First-principles data

Formula  Case  Method  Remark  Ru 3d5/2 core-level binding energy relative to EF (calibrated against one experimental peak) [eV]  Ru 3d5/2 binding energy shift relative to the substrate peak [eV]
bare Ru(0001)  surface Ru atom (bonded to 9 Ru, and to N of the adsorbate; 0.4 Å above the adsorbate-free surface's top heavy atom) beside reacted NF3 (split into N (on Ru) and 3 × F (on Ru)), coverage 0.99 per nm²  RPBE ΔSCF on r2SCAN+rVV10 geometries  its lab check passed, but had no case like this; other products may be lower  280.91  0.91